We ran r2SCAN+rVV10 on the reaction O-[C3H9Si]* + Cu(hfac)2 → O-Cu(hfac)* + [C3H9Si]hfac (Cu(hfac)2 = bis(hexafluoroacetylacetonato)copper) at a full inhibitor layer of (dimethylamino)trimethylsilane (bound by SiMe3(NMe2) + H* → SiC3H9* + C2H7N; 2.8 per nm²), less one molecule per cell, on amorphous SiO2 surface with an OH density of 4.1 nm⁻² (simulation cell cross-section 1.45 nm²) (remark: not checked against measurements; one patch of a glass that a learned potential made; the slab has a lower form) and found that its reaction energy (from the separated reactants to the adsorbed products) is 0.69 eV and its reaction energy (from the separated reactants to the separated products) is 1.41 eV.
We ran HSE06-D3(BJ)//r2SCAN+rVV10 on the reaction O-H* + Si(nPr)(OMe)3 → O-Si(nPr)(OMe)2* + MeOH (Si(nPr)(OMe)3 = trimethoxy(propyl)silane) on β-Si3N4(0001) with 6.0 OH/nm² and 6.0 NH/nm² (simulation cell cross-section 1.50 nm²) (remark: not checked against measurements; the slab has a lower form) and found that its reaction energy (from the separated reactants to the adsorbed products) is -0.90 eV, its reaction energy (from the separated reactants to the separated products) is -0.83 eV and its desorption energy of the gaseous product is 0.06 eV.
When the reaction C2F3O2* + H2O → CF3COOH + OH* at a full inhibitor layer of CF3COOH (bound by CF3COOH + OH* → C2O2F3* + H2O; 4.2 per nm²) on amorphous HfO2 surface with an OH density of 6.7 nm⁻² (simulation cell cross-section 1.19 nm²) is calculated with ωB97M-V//r2SCAN+rVV10 (remark: r2SCAN+rVV10 missed its lab check on layers' densities and losses; one patch of a glass that a learned potential made), the reaction energy (from the separated reactants to the adsorbed products) is 0.27 eV and the reaction energy (from the separated reactants to the separated products) is 1.20 eV.
We ran HSE06-D3(BJ)//r2SCAN+rVV10 on the reaction O-H* + MoO2(acac)2 → O-MoO2(acac)* + Hacac (MoO2(acac)2 = bis(acetylacetonato)dioxomolybdenum) on hydroxylated monoclinic ZrO2(-111), with 4.5 bridging OH per nm² (1.33 nm² cell) (remark: not checked against measurements) and found that its reaction energy (from the separated reactants to the adsorbed products) is -3.07 eV, its reaction energy (from the separated reactants to the separated products) is -2.20 eV and its desorption energy of the gaseous product is 0.87 eV.